Simulation summary

r2SCAN gives the Mn-O pair (Mn on Ru's site and interstitial O) in Ru (space group P63/mmc) (96-site supercell, 1.77 Å apart, sharing no host neighbours, O beside 3 Ru) a shortest O-Ru distance of 1.92 Å.
r2SCAN predicts that the V_Ru–O complex in TiRu (space group Pm-3m) (O coordinated by 1 Ru and 4 Ti) has a shortest O-Ru distance of 2.02 Å, a shortest O-Ti distance of 2.07 Å and a distance of O from the nearest ideal Ru site (a vacated one) of 1.30 Å.